DFT results

| Crystal | Symmetry | Case | Method | Ionization potential (IP) [eV] |
|---|---|---|---|---|
| SrGaTaO5 | C2/c, no. 15 | (0 1 0) face, 9.2 Å thin film | GGA-PBEsol | 5.7 |
| Ca2SnTe3 | P-3m1 | (11-20) surface, 8.9 Å film | DFT-LDA | 4.7 |
| Sc2CS | P63/mmc, no. 194 | (11-20) face, 6.8 Å thin film | HSE | 4.5 |
| La2LuScO6 | P-6m2, no. 187 | (11-20) face, 7.5 Å thin film | HISS | 6.0 |